- Cu2ZnTiSe4 [#121]: DFT (PBEsol) electron effective mass 1.10 m₀
- CaB2O3F2 [#157], fixed SrB2O3F2 cell: WC electron effective mass 0.61 m₀
- C9H7N3OTe [#2]: PBEsol+D3 electron effective mass 3.42 m₀
- CsSbF4 [C2]: mTASK electron effective mass 1.49 m₀
- NbSe2Cl2, sheet, uniaxial ΔL/L0 = +1% along the in-plane direction orthogonal to a shortest lattice vector: GLLB-SC electron effective mass 1.42 m₀
- MgAg2MnO4 [P2/m]: DFT (PBEsol) (remark: doubtful: the gap is so narrow that the bands may be inverted) electron effective mass 1.14 m₀
- C14H12F4I2N2 [#14]: r²SCAN+D4 electron effective mass 2.68 m₀
- MgPb4SSe4 [#87], (001) plane strained biaxially by +1%: HSE06 hybrid DFT electron effective mass 0.21 m₀
- LiIn5S4Se4 [#111], uniaxial [110] strain of +2%: DFT (PBEsol) electron effective mass 0.14 m₀
- HgZn3S4 [#156], +2% biaxial strain in (0001), no Poisson relaxation: DFT (PBEsol) electron effective mass 0.11 m₀
- B-Ta2O5 [C2/c], +2% biaxial strain in the (100) plane: DFT (PBEsol) (remark: doubtful) electron effective mass 1.35 m₀
- Al7As4Sb3 [#146], uniaxial [0001] strain of +1.6%: mTASK electron effective mass 0.32 m₀
- Zn3Se2S [#6]: r2SCAN meta-GGA electron effective mass 0.15 m₀
- CsCu2P [#141]: SOGGA11 electron effective mass 0.40 m₀
- C4H21NO6 [P21/m], at 2 GPa: optB88-vdW electron effective mass 0.89 m₀
- NaLiZnO2 [P3m1]: HSEsol electron effective mass 0.32 m₀
- GeSi13 [#8]: DFT-LDA (remark: doubtful) electron effective mass 0.26 m₀
- WO3 [#113], +1.5% biaxial strain in (110), no Poisson relaxation: DFT (PBEsol) (remark: doubtful) electron effective mass 0.35 m₀; vs lab value: unstrained WO3 (P21/c): electron mass 0.9 m_e (298 K, approximate value)
- KRb3Li4Te4 [I4mm], -1% biaxial strain in the (001) plane: DFT-LDA electron effective mass 0.23 m₀
- Mg2Hg2ZnSe5 [#119]: DFT (PBEsol) electron effective mass 0.06 m₀
- InAlP2 [#156]: DFT (PBEsol) electron effective mass 0.35 m₀
- CsHgN3O6 [#146], (0001) plane strained biaxially by -3%: HSE06 hybrid DFT (remark: doubtful: two programs disagree under PBEsol) electron effective mass 0.45 m₀
- AlGa3S4Br4 [Cm]: rVV10 electron effective mass 0.31 m₀
- K2Li2HfTe4 [#12]: rev-vdW-DF2 (remark: doubtful) electron effective mass 0.32 m₀
- BaSrInVO6 [#216]: optB88-vdW electron effective mass 2.06 m₀
- Ga2Se2Te [#109], +1% biaxial strain in (100), no Poisson relaxation: MS2 (remark: doubtful) electron effective mass 0.42 m₀
- RbTe [#189]: DFT (PBEsol) electron effective mass 0.22 m₀
- Hg2Mg3S4Se [#160], under +4.5% shear between [11-20] and [0001]: DFT (PBEsol) electron effective mass 0.10 m₀
- Al6Si5 [R-3c], -1% uniaxial strain along [0001]: r2SCAN meta-GGA electron effective mass 0.36 m₀
- CBr4N2S3 [#33], under 3 GPa: HISS electron effective mass 3.10 m₀
- LiCd2InSe4 [#121], (001) plane strained biaxially by +1.5%: vdW-DF electron effective mass 0.15 m₀
- dimorphite (As4S3) [#62], (001) plane strained biaxially by -1%: r²SCAN+D3(BJ) electron effective mass 1.00 m₀